| Compound | Symmetry | System | Functional | Remark | Result |
|---|---|---|---|---|---|
| bare Cu(111) | - | reaction C2H3O2* → CH3* + CO2 at a full inhibitor layer of acetic acid (bound by AcOH → C2H3O2* + ½ H2; 6.7 per nm²), 1.48 nm² cell | rev-vdW-DF2//r2SCAN+rVV10 | r2SCAN+rVV10 missed its lab check on layers' densities and losses; the gaseous product is hardly bound there | energy change of reaction, with the products still adsorbed 2.38 eV |
| WN | Pm-3m | Al migration by the interstitial mechanism | optB86b-vdW on r2SCAN geometries | not checked against measurements; a structure wasn't relaxed in its final electronic state | activation energy for migration in three dimensions 7.25 eV; formation energy of the highest transition state for Al migration, referenced to bulk Al 5.60 eV |
| gaseous Ni(CO)2(N2) | - | name: dicarbonyl(dinitrogen)nickel | binary-encounter-Bethe (BEB) theory on Hartree-Fock orbitals with an ωB97M-V threshold | not checked against measurements; its ionization threshold is unsure; Hartree-Fock's electronic state may differ from DFT's | Maxwellian EII rate coefficient at kT_e = 2 eV 2.2e-16 m³/s; Maxwellian EII rate coefficient at kT_e = 3 eV 1.5e-15 m³/s; Maxwellian EII rate coefficient at kT_e = 5 eV 9.3e-15 m³/s; Maxwellian EII rate coefficient at kT_e = 10 eV 5.4e-14 m³/s |
| the reaction BHN(C(CH3)(NCH3))(CH3)* → Me-amd* + BH* on Ru(0001) | - | Me-amd: N,N'-dimethylacetamidinate | optB88-vdW//rev-vdW-DF2 | the same calculation in rev-vdW-DF2 missed its lab check | activation energy from the adsorbed reactant 1.00 eV |
| baddeleyite-type HfO₂ | - | N_O–Hᵢ complex, charge-state-specific ground-state geometry | DD-r2SCAN | not checked against measurements | lowest eigenvalue of the elastic dipole tensor in charge state 0 (positive for lattice expansion) -1.2 eV; P2 (q = 0), elastic dipole tensor eigenvalue with P1 ≤ P2 ≤ P3 (positive for expansion) 2.3 eV; largest principal value of the elastic dipole tensor in charge state 0 (positive for lattice expansion) 6.6 eV |
| CaCu₂P₂ | I4/mmm | crystal structure from r2SCAN | LAK | - | G/A (ballistic) across (001) 0.219 ×10¹⁵ S/m²; G/A (ballistic) across (100) 0.196 ×10¹⁵ S/m²; G/A (ballistic) across (110) 0.202 ×10¹⁵ S/m²; G/A (ballistic) across (101) 0.203 ×10¹⁵ S/m²; G/A (ballistic) across (111) 0.206 ×10¹⁵ S/m² |
| [SiF₂(OH)₃]- in aqueous media | - | five-coordinate TBP, S = 0 | ωB97M-V/SMD//B3LYP-D4 with no outer waters | - | q_IAO(Si) 1.95 e; average intrinsic atomic orbital (IAO) charge per F ligand -0.67 e; average IAO charge per hydroxide ligand -0.54 e; max q_IAO(H) 0.401 e |
| adsorbate-free Mo(110) | - | surface Mo atom (bonded to 10 Mo, and to C of the adsorbate; level with the adsorbate-free surface's top heavy atom) beside intact adsorbed 1,2,4-triazole, adsorbed at an areal density of 0.89/nm² | r2SCAN on r2SCAN+rVV10 geometries | - | ground-state Bader charge of Mo 0.12 e; QTAIM charge of Mo in the presence of the core hole, including the hole's charge -0.33 e |
| reaction Ir(CH2CHCHCH2)Cp(g) → Ir(s) + 9/2 C2H2(g) + H2(g) | - | - | optB88-vdW//rev-vdW-DF2 | this method missed its lab check, putting depositions too far uphill | electronic reaction energy ΔEr 8.53 eV; reaction Gibbs energy at 200 °C with all gaseous species at partial pressures of 1 bar 4.48 eV; reaction Gibbs energy at 300 °C with all gaseous species at partial pressures of 1 bar 3.75 eV; reaction Gibbs energy at 400 °C with all gaseous species at partial pressures of 1 bar 3.02 eV |
| silylation channel of the gas-phase TaF₅ + SiH₂Cl₂ reaction leading to Ta(SiHCl₂)F₄ + HF | - | - | PBE0-D3(BJ)//ωB97X-D3(BJ) | not checked against measurements | ΔrH(298 K) 164.9 kJ/mol |
| bare β-Si3N4(10-10) | - | C atom (in CH3Al; bonded to 3 H and Al) of reacted AlMe2Cl (split into CH3Al (on N), CH3 (on Si) and Cl (on Si)), coverage 0.76 per nm² | r2SCAN ΔSCF on r2SCAN+rVV10 geometries | its lab check passed, but had no case like this; other products may be lower | C 1s binding energy (referenced to the vacuum level of the adsorbate-free surface, calibrated to one measured line) 289.58 eV |
| O_i in low-density a-InGaZnO₄ (ρ = 5.53 g/cm³) | - | peroxide site, bond lengths at q = 0: O(1)–Ga 1.87 Å, O(1)–Zn 1.95 Å, O(2)–Zn 1.96 and 2.19 Å | HISS | a learned potential made the glass; not checked against measurements, and a related check on crystals missed; one site in one model; includes a lasting rearrangement of the glass | (2−/0) transition level below the conduction band 1.43 eV; (2−/0) transition level above the valence band 2.13 eV |
| the gas-phase reaction AlH2(iPr) → AlH3 + propene | - | - | ωB97M(2)//PBE0-D3(BJ) | not checked against measurements | ΔH_rxn at 298 K 98.7 kJ/mol |
| Ni₂Si | Pnma | point defect V_Ni, Wyckoff 4c site of Ni, shortest interatomic distance 2.32 Å (to Si) | RPBE + dilute-defect thermodynamics | not checked against measurements | effective energy of formation of the defect at low temperature, stoichiometric crystal 0.84 eV |
| gaseous WI | - | name: tungsten monoiodide | r2SCAN-D4//ωB97X-D3(BJ) | not checked against measurements; includes a large, rough spin-orbit shift; a ground state's spin is unsure | adiabatic electron affinity (EA_a) 1.41 eV |
| metathesis reaction SnCl₄ + SiH₂I₂ → SnCl₃I + SiH₂ClI in the gas phase | - | - | ωB97X-D3(BJ) | - | S(products) − S(reactants) at 298 K and 1 bar 15.5 J/(mol K); ZPE contribution to the enthalpy of reaction 0.6 kJ/mol |
| NiSi₂ | Fm3̄m | mode I cleavage on (110), fluorite phase, cleavage across a 1.90 Å interlayer gap, exposing nickel and silicon on each face | PBEsol on rescaled r2SCAN geometries | not checked against measurements | Griffith work of fracture after relaxation in a 1×1 in-plane cell (both fracture surfaces together) 2.70 J m-2; unrelaxed work of separation (both surfaces combined) 2.93 J m-2; ideal cleavage strength (rigid separation, estimated at the opening where the r2SCAN stress peaks) 23.8 GPa |
| otherwise clean GaAs(111)A-2×2 | - | reaction AsH3(g) + CH3* → AsH2* + CH4(g) (exchange with a surface group; the molecule's H atom bonds to the surface group's C atom, and the rest of the molecule stays on the surface) at a surface Ga atom, with an H-terminated As neighbour, 1.66 nm² supercell | r2SCAN+rVV10 | not checked against measurements | adsorption energy before reaction (negative if bound) -0.51 eV; E(separated products) − E(separated reactants) -0.94 eV; energy of reaction from isolated reactants to adsorbed products, before any product desorbs -1.11 eV; product desorption energy 0.17 eV |
| GaN(0001) with three F for every four top Ga atoms and adsorbed AlCl₃ | - | not dissociated, surface concentration 0.95E14 cm-2 | RPBE-D3//r2SCAN+rVV10 | not checked against measurements; partly dissociated, with a bond stretched by over 18%; the slab has an unscreened polarization field; at best metastable, as a reacted form is lower in r2SCAN+rVV10; a bond of the surface opens | adsorption energy relative to ½ Al₂Cl₆ -2.23 eV |
| the gas-phase reaction ZnMe(OEt) → ZnMe + OEt | - | - | PBE0-D3(BJ) | - | R(Zn-O_LG) in the reactant, LG = leaving group 1.768 Å; Σ(Wiberg-Mayer bond orders) to the leaving ligand 0.40; relaxed force constant of the dissociating bond 337 N/m; total Bader charge of the departing ligand in the reactant complex -0.65 e; unrelaxed electronic dissociation energy 367 kJ/mol |
| gas-phase dissociative electron attachment e⁻ + CuCl(SMe2) → Cu(SMe2)⁻ (as loosely held pieces) + Cl | - | - | PBE0-D3(BJ)//ωB97X-D3(BJ) | not checked against measurements; a ground state's spin is unsure | thermochemical reaction threshold ΔE(0 K) 4.07 eV |
| Se adsorbed on free-standing monolayer 1T-SnSe₂ | - | - | HSE06 | - | charge state with the lowest formation energy at midgap EF 0.00 e; highest stable charge state 2 e; most negative stable charge state 0.00 e |
| an isolated pair of neutral Si and S atoms | - | lowest electronic state found, relative to the separate atoms | scalar-relativistic ωB97M-V | not checked against measurements | E_int at R = 0.9 Å 90.20 eV; E_int at R = 1 Å 60.37 eV; E_int at R = 1.1 Å 38.77 eV; E_int at R = 1.2 Å 22.92 eV; E_int at R = 1.3 Å 11.74 eV; E_int at R = 1.4 Å 4.229 eV |
| COOH adsorbate on IrSi(011) with Si termination, indexed with axes b < a < c | - | - | RPBE//rev-vdW-DF2 | the same calculation in rev-vdW-DF2 missed its lab check | formation energy (gas-phase references: H₂O, CH₄, H₂) 1.59 eV |
| F on O's site in amorphous In-Ga-Zn oxide (In:Ga:Zn = 2:1:3) | - | at an O site originally bonded to Ga at 1.87 Å, Zn at 1.97 Å, Zn at 2.02 Å, Zn at 2.20 Å | HISS | a learned potential made the glass; not checked against measurements; one site in one model; includes a lasting rearrangement of the glass | (−/+) transition level below the conduction band -0.49 eV |
| amorphous In-Ga-Zn oxide (In:Ga:Zn = 2:3:1) | - | O atom (bonded to 1 In and 2 Ga; 3.37 Å from the defect) at an O vacancy (charge +2; the missing O was bonded to 2 Ga and 1 Zn; nearest metals Zn at 1.6 Å, Ga at 2.4 Å, Ga at 2.7 Å, Zn at 3.5 Å and Ga at 3.5 Å) | r2SCAN | such values missed their lab check; a learned potential made the glass | NQCC C_Q for ¹⁷O 4.27 MHz; EFG asymmetry parameter η 0.71 |
| hydroxylated (0001) surface of α-Al₂O₃ with a bridging OH density of 15.3 nm⁻² | - | Al atom (bonded to F and 2 C, and to O of the surface) of intact adsorbed AlMe2F, adsorbed at an areal density of 0.73/nm² | r2SCAN ΔSCF on r2SCAN+rVV10 geometries | its lab check passed, but had no case like this; its calibration, in a metal, may not carry over | Al 2p3/2 binding energy (referenced to the vacuum level of the adsorbate-free surface, calibrated to one measured line) 77.70 eV |
| O vacancy near the interface of SiO₂ on the polar faces of 4H-SiC | - | 2.6 Å into the amorphous SiO2 from interface 1, the Si face, (0001), of 4H-SiC against SiO2, at a site bonded to 2 Si, Fermi level at the VBM of 4H-SiC, against O2 molecules | HISS | one site in one model; the carrier is trapped on other atoms nearby; not checked against measurements | formation energy for a defect charge of +1 5.24 eV |
| amorphous In-Ga-Zn oxide (In:Ga:Zn = 1:3:2) | - | Ga atom (bonded to 4 O; 3.84 Å from the defect) at interstitial H (charge -1; as a hydroxyl; nearest metals Ga at 2.3 Å, Zn at 2.6 Å, Ga at 2.7 Å, Zn at 2.9 Å and Zn at 3.3 Å) | r2SCAN | not checked against measurements; a learned potential made the glass; metals trap two of the electrons, and in HSE06 such forms are almost never as stable as charge +1; without the cell's charged background, about 0.2 eV higher per unit of positive charge; with the core hole its sign may differ | initial-state contribution to the Ga 1s binding energy shift from the average over Ga atoms in the defect-free film 0.22 eV; Ga 1s BE shift (initial state only, same atom, defective minus pristine) 0.04 eV |
| amorphous In-Ga-Zn oxide (In:Ga:Zn = 4:1:1) | - | O atom (bonded to 4 In; 3.47 Å from the defect) at interstitial H (charge +1; as a hydroxyl; nearest metals In at 2.4 Å, In at 2.8 Å, In at 2.8 Å, In at 2.9 Å and Ga at 3.0 Å) | LAK on r2SCAN geometries | such values missed their lab check; a learned potential made the glass | NQCC C_Q for ¹⁷O -1.72 MHz |
| the aqueous cleavage of the Si-O bond of Si(OH)2F-OSiH3 (a cluster model of SiO2) by H2PO4⁻ | - | 3 further explicit waters, etchant at 1 mol/L, associative path | ωB97M-V/SMD//B3LYP-D4 | this method missed its lab check; the change with temperature is unreliable | Δ‡G at 80 °C (greatest increase from the reactants or any preceding local minimum) 55.6 kJ/mol; base-10 logarithm of the per-bond Eyring rate in s⁻¹ at 80 °C and an etchant concentration of 1 mol L⁻¹ 4.6; Δ‡G at 160 °C (greatest increase from the reactants or any preceding local minimum) 71.7 kJ/mol; base-10 logarithm of the per-bond Eyring rate in s⁻¹ at 160 °C and an etchant concentration of 1 mol L⁻¹ 4.3 |
| amorphous indium gallium oxide with an atomic In:Ga ratio of 1:1 | - | O atom (bonded to 2 In and 2 Ga; 3.43 Å from the defect) at interstitial H (charge +1; as a hydroxyl; nearest metals In at 2.6 Å, Ga at 2.8 Å, In at 2.8 Å, Ga at 3.0 Å and Ga at 3.0 Å) | LAK on r2SCAN geometries | such values missed their lab check; a learned potential made the glass | NQCC C_Q for ¹⁷O 1.40 MHz |